Calculated properties

## gas-phase dissociative ionization e⁻ + InCpCl2 → InCpCl⁺ (rearranged) + Cl + 2 e⁻
ωB97M-V//ωB97X-D3(BJ) results
remark: not checked against measurements
thermodynamic threshold energy at 0 K: 10.44 eV

## gas-phase dissociative ionization e⁻ + CuCl(NMe3) → Cu(NMe3)⁺ + Cl + 2 e⁻
PBE0-D3(BJ)//ωB97X-D3(BJ) results
remark: not checked against measurements
thermodynamic threshold energy at 0 K: 10.52 eV

## Br⁻ formation from gas-phase AgBr by electron attachment with loss of atomic Ag
CCSD(T)//ωB97X-D3(BJ) results
remark: not checked against measurements
thermodynamic threshold energy at 0 K: -0.51 eV

## the gas-phase dissociative ionization e⁻ + AlF3(C2H4) → AlF3 + C2H4⁺ + 2 e⁻
PBE0-D3(BJ)//ωB97X-D3(BJ) results
remark: not checked against measurements
thermodynamic threshold energy at 0 K: 10.94 eV